Calculated properties

Os_Co at a basal <a>-type edge dislocation in Co (cobalt) [P6₃/mmc] (Burgers vector b = 1/3⟨11-20⟩, dislocation line ∥ ⟨1-100⟩, glide plane (0001), defect spacing along the line 8.7 Å) was studied in RPBE (remark: the same calculation in r2SCAN missed its lab check in other metals), where its defect–dislocation binding energy, positive for attraction equals 0.14 eV.
Within RPBE//r2SCAN+rVV10, initially bare amorphous InGaZnO4, after adsorbing 12.0 HF per nm² (1.16 nm² cell) (remark: a rebuilt layer, which a real surface needn't reach; one patch of a glass that a learned potential made) is found to have a vacuum potential energy step change from the unmodified surface, relative to the deep-slab potential of 0.92 eV.
Within transition-state theory on ωB97M-V//r2SCAN+rVV10, the reaction C5H13O3Si* + H2O → C5H14O3Si + OH* at a full inhibitor layer of trimethoxy(propyl)silane (bound by Si(nPr)(OMe)3 + H* → SiC5H13O2* + CH4O; 2.5 per nm²) on amorphous HfO2 with 6.7 OH per nm² (1.19 nm² cell, gas at 10 Pa) (remark: r2SCAN+rVV10 missed its lab check on layers' densities and losses; one patch of a glass that a learned potential made; the loss may only thin the layer) is found to have a log10 of the net rate per site in s⁻¹ at 150 °C, ignoring competing reactions of -2.8, a log10 of the net rate per site in s⁻¹ at 250 °C, ignoring competing reactions of -2.2, a log10 of the net rate per site in s⁻¹ at 350 °C, ignoring competing reactions of -1.7 and a log10 of the net rate per site in s⁻¹ at 450 °C, ignoring competing reactions of -1.4.
Within HSE06+D3(BJ), a non-bridging O bonded to one Al near the a-Al₂O₃/1L WSe₂ interface (d_int = 1.2 Å (in a-Al₂O₃, from interface #2)) (remark: one site in one model; one charge is only metastable; the glass itself may hold the carrier; not converged with the cell's size; this method missed its lab check; includes rebonding) is found to have an offset ΔQ of the potential energy minima in the configuration coordinate diagram, +1/0 of 11.9 amu^½ Å.
polar orthorhombic (Pca21) Hf0.5Zr0.5O2 with Dy on 6.25% of the cation sites and compensating vacancies on 1.56% of the O sites (stress-free, one quasi-random Hf15Zr15Dy2O63 cell, lowest unconstrained path found for polarization reversal in 32 formula units) was studied in DFT-PBEsol (remark: not checked against measurements), where its activation barrier for ferroelectric switching equals 38.7 meV per formula unit.
the reaction HCHO* → HCO* + H* on Ru(10-11) was studied in optB88-vdW//rev-vdW-DF2 (remark: not checked against measurements), where its reaction energy for separately adsorbed reactants and products equals -0.47 eV.
a 5-atom Mn cluster on monolayer WS2 (unreacted with the surface) was studied in r2SCAN+rVV10 (remark: this method missed its lab check; the flat form isn't level), where its energy of the heaped or upright form less the flat-lying form equals -0.37 eV.
Lu₂Pt [Pnma] (r²SCAN geometry, b < a < c setting) was studied in r2SCAN+SOC, where its ⟨v_F⟩ equals 2.24 ×10⁵ m/s.
Within B2GP-PLYP-D3(BJ)//ωB97X-D3(BJ), the gas-phase dissociative electron attachment e⁻ + MoCl4(NEt2) → MoCl4⁻ + NEt2 (remark: not checked against measurements) is found to have a thermochemical threshold at 0 K of -0.48 eV.
Within r2SCAN+rVV10, the reaction CH3* + H* → CH4(g) (recombinative desorption) at two bonded surface atoms (Ga-CH3 and N-H) on otherwise clean Al₀.₂₅Ga₀.₇₅N(10-10) surface (surface cell area 1.29 nm²) (remark: one random arrangement of the alloy) is found to have a q_Bader of the reacting Ga atom at the TS of 1.65 e, a q_Bader of the reacting N atom at the TS of -1.85 e, a q_Bader of the reacting H atom at the TS of 0.34 e and a q_Bader of the reacting C atom at the TS of -0.47 e.
the reaction Cu(dmap)2* → Cu(CH3N(CH3)CH2C(CH3)O)(dmap)* + H* on Al-terminated θ-CuAl2(001) (dmap: 1-dimethylamino-2-propoxide) was studied in RPBE//rev-vdW-DF2 (remark: the barrier may be too low, as DFT didn't follow the whole path), where its E_a from the adsorbed reactant equals 1.38 eV and its E_TS − E(gas-phase reactant) equals -1.30 eV.
the reaction MoCp2* + H* → Mo(Cp)* + CpH* on Si-terminated Mo3Si(110) was studied in r2SCAN+rVV10//rev-vdW-DF2 (remark: the same calculation in rev-vdW-DF2 missed its lab check; the saddle is only one stage's, and another may be higher; DFT didn't follow the whole path), where its energy barrier measured from the isolated adsorbed reactants equals 0.81 eV.
Within ωB97M-V//ωB97X-D3(BJ), dissociative electron attachment to gas-phase H₂CN yielding H⁻ and HCN (parent molecule: methaniminyl radical) (remark: not checked against measurements) is found to have a thermochemical threshold at 0 K of 0.38 eV.
Within DFT-r2SCAN, a carbon–carbon defect pair (C_Si–C_N) in β-silicon nitride (charge state +3, at the N site coordinated by 3 Si at 1.73–1.74 Å) is found to have a N Bader charge (one atom, 3.7 Å from the defect center) of -2.28 e, a N Bader charge (one atom, 3.8 Å from the defect center) of -2.31 e and a N Bader charge (one atom, 5.2 Å from the defect center) of -2.34 e.
The band of the symmetric Si-H stretch of SiH3 bonded to Ge (one mode per cell) at the reacting site before the step SiH3* → SiH* + H2(g) (at two bonded surface atoms (Ge-SiH3 and Ge-H)) on otherwise H-passivated (110) surface of Ge (1.4 nm² supercell) was studied in DFT-PBEsol (remark: not checked against measurements), where its IR band intensity per simulation cell (electric field along the surface normal) equals 25 km/mol.
The reaction HfCp(OMe)3 → Hf(C5H5)(OMe)2* + OMe* (HfCp(OMe)3 = (cyclopentadienyl)trimethoxohafnium) on amorphous TiO2 with 4.1 OH per nm² (1.46 nm² cell) was studied in r2SCAN+rVV10 (remark: not checked against measurements; one patch of a glass that a learned potential made), where its adsorbed-product state energy with respect to the isolated reactants equals -1.84 eV.